Formula & Case & Method & Remark & net areal density of Ru atoms added per cycle at 300 °C [atoms/nm²] \\
\hline
thermal Ru ALD on Ru(10$\bar{1}$5) using Ru(C$_{6}$H$_{6}$)(chd) followed by HCOOH & doses: 10 Pa for 2 s then 100 Pa for 10 s, with 5 s purges, chd: 1,3-cyclohexadiene & a mean-field microkinetic model on optB88-vdW//rev-vdW-DF2 (worse than guessing on published processes) & this model missed its lab check; every site acts as a step edge in the model; the precursor already loosens a ligand as it lands; the model has no sink for the precursor's carbon, so any that stays limits growth; self-limited growth & 8.1 \\